Computed values

Crystal	Space group	System	Method	Remark	Result
β-Si3N4	P63/m	B on Si's site next to Hf on Si's site, charge 0, C1 but nearly Cs symmetry, local vibrational mode: the 3rd highest of 3, mostly of atoms other than the defect's B, in a phonon gap	RPBE at r2SCAN's lattice	its lab check passed, but had no case like this; may lie within the host's longitudinal optical band	harmonic wavenumber 757 cm-1
amorphous SiO2 with 4.1 OH/nm²	-	reaction OH* + benzotriazole → C6H4N3* + H2O, 1.45 nm² cell, gas at 10 Pa	transition-state theory on HSE06-D3(BJ)//r2SCAN+rVV10	r2SCAN+rVV10 missed its lab check on sticking probabilities; one patch of a glass that a learned potential made; the slab has a lower form	log10 of the net rate per site in s⁻¹ at 150 °C, ignoring competing reactions -3.7; log10 of the net rate per site in s⁻¹ at 250 °C, ignoring competing reactions -1.1; log10 of the net rate per site in s⁻¹ at 350 °C, ignoring competing reactions -1.1; log10 of the net rate per site in s⁻¹ at 450 °C, ignoring competing reactions -1.2
CF3 on Ir(111) bearing a (2×2) quarter layer of O at fcc sites	-	coverage 0.98 per nm², intact	r2SCAN+rVV10	not checked against measurements; a bond of the surface opens	ΔE_ads (negative means binding) -2.56 eV
a single Ti adatom at an A step (with a square microfacet) of Ni(111)	-	-	RPBE	-	ΔE(terrace → step foot) -0.878 eV
the reaction Si3H8* → SiH3SiHSiH3* + H* on Si-terminated NbSi2(10-12)	-	-	optB88-vdW//rev-vdW-DF2	the same calculation in rev-vdW-DF2 missed its lab check; it probably has a faster way to split	intrinsic activation energy of the surface step, from the adsorbed reactant 0.23 eV; transition-state energy referenced to the vapour-phase reactant -0.89 eV
β-Ga2O3	C2/m	interstitial N, charge 0, spin 1/2, about C1 symmetry, nucleus: O with 3 Ga at 1.83 to 1.97 Å, 3.63 Å from the atom with the most spin	DD-PBE0 on HSE06 geometries	-	a_iso(¹⁷O) -8.35 MHz; oxygen-17 anisotropic hyperfine constant b, defined by A∥ = a + 2b -1.98 MHz; ¹⁷O quadrupole coupling constant 4.85 MHz; atomic spin population (Voronoi partitioning) 0.011 electrons
MFM capacitor at 0 V (ferroelectric: tetragonal P4mm KNbO3 (001), both electrodes: Ag (001))	-	16 cation planes thick, ending in NbO2 below and KO above, fcc Ag strained to fit the film, abrupt single-domain model, polarized toward the top interface, at the interface that the polarization points toward	r2SCAN+rVV10	not checked against measurements	out-of-plane separation Δz between the film's outermost cations and the electrode's terminating plane 2.92 Å; out-of-plane buckling of the electrode's atomic layer adjacent to the film 0.30 Å; Q_Bader/A of the electrode's nearer half 0.13 e/nm²; avg. Bader charge, outermost film O -1.15 e; maximum protrusion of film oxygen beyond the film's outermost cations -0.04 Å
aqueous cleavage of the Si-B bond of SiH2(OH)-BH3⁻ (a cluster model of boron-doped silicon) by OH⁻	-	3 further explicit waters, etchant at 1 mol/L, direct path with no adduct	DLPNO-CCSD(T)/CBS//B3LYP-D4 plus ωB97M-V/SMD solvation	this method missed its lab check; the change with temperature is unreliable; continuum solvation is poor at so high a charge	log10(k_Eyring/s⁻¹) per bond at 80 °C with 1 mol/L etchant -12.4
the aqueous cleavage of the Si-Si bond of Si(SiH3)(OH)2-SiH3 (a cluster model of silicon) by water (helped by ethylenediamine)	-	3 further explicit waters, etchant at 1 mol/L, associative path	ωB97M-V/C-PCM//B3LYP-D4	this method missed its lab check	free energy of the pre-reaction complex with respect to the isolated reactants at 25 °C 5.8 kJ/mol; free energy of activation from the separated reactants to the first transition state at 25 °C (Si–O bond formation with 2 hydrogen transfers) 52.7 kJ/mol; Gibbs free energy at 25 °C of adduct intermediate Int1 referenced to the infinitely separated reactants 23.9 kJ/mol; G_rel of the second TS (Si–Si bond rupture, 25 °C, zero at the isolated reactants) 27.0 kJ/mol; relative free energy of the bond-cleaved second intermediate bearing a new group on its center (25 °C, sum of isolated reactants set to zero) -2.0 kJ/mol; relative Gibbs energy of the third transition state (hydrogen transfer, 25 °C, separated reactants = 0) 1.1 kJ/mol
ligand redistribution GeCl4(g) + Zn(C2H5)2(g) → GeCl3CH2CH3(g) + Zn(C2H5)Cl(g)	-	-	transition-state theory with Eckart tunneling on PBE0-D3(BJ)//ωB97X-D3(BJ)	not checked against measurements	log10 k at 100 °C (high-pressure limit, k in cm³ molecule⁻¹ s⁻¹) -23.8; log10 k at 200 °C (high-pressure limit, k in cm³ molecule⁻¹ s⁻¹) -22.0; log10 k at 300 °C (high-pressure limit, k in cm³ molecule⁻¹ s⁻¹) -20.9; log10 k at 400 °C (high-pressure limit, k in cm³ molecule⁻¹ s⁻¹) -20.0
single Ru adatom on one layer of pseudomorphic Cu on Rh(111)	-	-	PBEsol	the adatom is metastable, as it's lower once it enters or rearranges the surface; it's partly embedded in the top layer; functionals disagree on its spin; the added element's arrangement is assumed	closest Cu separation at the energetically most favourable adsorption site 2.28 Å; height above the topmost atom of the clean surface at the most stable adsorption site 0.11 Å; net atomic charge from Bader analysis at the most stable site 0.01 e; magnitude of the adatom's Hirshfeld magnetic moment (spin only) at the lowest-energy site 0.00 μ_B
P21/c Hf0.5Zr0.5O2 with 6.25% of the cations replaced by Mg, charge-balanced by O vacancies at 3.12% site concentration	-	stress-free, one quasi-random Hf15Zr15Mg2O62 cell	LDA	-	average clamped static dielectric constant 17.6; lowest principal static dielectric constant at constant strain 15.2; ε_2^S (static, ε_1^S ≤ ε_2^S ≤ ε_3^S, principal values) 18.3; largest principal static dielectric constant at fixed strain 19.3